Q: What does r2SCAN meta-GGA give for the (110) surface plane of Co₆FeMn₅ (Cmmm)?
A: The surface energy is 2.46 J/m².

Q: What does r²SCAN+rVV10 give for NiSc (Pm-3m)?
A: The density is 5.58 g/cm³, the energy above competing phases is -49 meV/atom, the cohesive energy is 5.02 eV/atom and the states at Fermi level is 0.65 per eV per atom.

Q: What does r2SCAN meta-GGA give for Al₄Ba₇Ge₉ (Fmm2)?
A: The volume is 29.1 Å³ per atom.

Task: estimate the r²SCAN+rVV10 result for In₄CdSb₄Se (R3m).
Answer: volume 33.5 Å³ per atom